DFT results

- Y2RhSn in P21/m, (100) surface, 5.8 Å film: r2SCAN meta-GGA mean nearest-neighbor separation 2.783 Å, slab thickness between the outermost nuclei 4.378 Å, minimum distance between any two atoms 2.740 Å
- Sr3CuPtO6 in C2/c, Cr substituting for Pt, 1 in 4: HSE12 (remark: not the ground state; doubtful) calculated maximum bandgap in the neighbourhood of the Fermi energy 2.918 eV
- Hg2Zn3S4Se in I-4m2, neutral Se-on-Hg antisite, 30-atom cell, from the pure elements: HSE06 hybrid DFT E_form 2.27 eV
- MoP in I41md, (110) surface, 5.6 Å film: r2SCAN meta-GGA mean nearest-neighbor separation 2.369 Å, slab thickness between the outermost nuclei 4.625 Å, minimum distance between any two atoms 2.278 Å
- β-MgMoO4 in C2/m, Au substituting for Mo (site 1 of 2), 1 in 4: HSE06 hybrid DFT unit-cell parameter a 10.87 Å, lattice parameter b 8.615 Å, unit-cell edge length c 7.011 Å, average nearest-neighbor distance at the 4-coordinate dopant site 1.912 Å, relative variation of the volume per atom -2.001 %
- Ga₅As₃Te₃ in Pmm2, No. 25, Ge_Ga (next to 3 As and 1 Te), 1 out of 15: HSE06 hybrid DFT DOS within ~0.4 eV of EF 0.097 states/eV per atom
- NbRu₃Si₂ in P4/mmm, No. 123: HSE12s (remark: doubtful) DOS within ~0.4 eV of EF 0.383 states/eV per atom
- orthorhombic SiS2 in Ibam, Fe substituting for Si, 1 in 16: rVV10 total magnetic moment per cell 4 μ_B, highest spin magnetic moment among all atomic sites 2.874 μ_B
- Y₄SbBi₃ in P2/c, No. 13: r2SCAN meta-GGA (remark: doubtful) DOS within ~0.4 eV of EF 0.115 states/eV per atom
- RbKMgH₄ in I4mm, No. 107, (100)-oriented surface, 8.1 Å thick film: sX-LDA calculated direct band gap 3.044 eV
- Ga₂SeSTe in Cc, No. 9: WC ΔEf -0.52 eV/atom
- Ti₂IrPtCu₂Al₂ in P4̄m2, No. 115, neutral v_Pt, supercell of 32 atoms: DFT-LDA DOS within ~0.4 eV of EF 0.607 states/eV per atom
- Si6C5Ge in Pm, P substituting for C (site 5 of 5), 20% P: optB86b-vdW DOS within ~0.4 eV of EF 0.144 states/eV per atom
- Ba₄Ag₂N in P2₁/m, No. 11, (010)-oriented surface, 7.7 Å thick film: r2SCAN meta-GGA (remark: doubtful: the cells may differ in a second way, such as a distortion that only some of them made, so their differences needn't come from the stated change) slab thickness between the outermost nuclei 6.485 Å
- MgHg₃Se₂Te₂ in Pmm2, No. 25: r2SCAN meta-GGA unit-cell parameter a 4.512 Å, lattice parameter b 4.519 Å, unit-cell edge length c 12.46 Å
- Ni3AgSn2Sb in Cm, (010) surface, 6.2 Å film: DFT (PBEsol) surface energy per unit area 1.08 J m-2